Calculated properties

a Si vacancy with added H near the interface of SiO2 on the polar faces of 4H-SiC, 0.7 Å into the 4H-SiC from interface 1, the Si face, (0001), of 4H-SiC against SiO2 / hybrid DFT (HSE06) (remark: one site in one model; a metastable level; includes a wider rearrangement of the stack; a broken-symmetry spin state; this method missed its lab check) / defect level (+1/0) above E_V of 4H-SiC 0.57 eV
a Si vacancy near the interface of Al2O3 on 4H-SiC(0001), 5.9 Å into the 4H-SiC from interface 1, the Si face, (0001), of 4H-SiC against Al2O3, at a site bonded to 4 C / HISS (remark: one site in one model; the same calculation in HSE06 missed its lab check) / defect level (-1/-2) above E_V of 4H-SiC 2.82 eV / defect level (-2/-3) above E_V of 4H-SiC 3.12 eV / defect level (-3/-4) above E_V of 4H-SiC 3.63 eV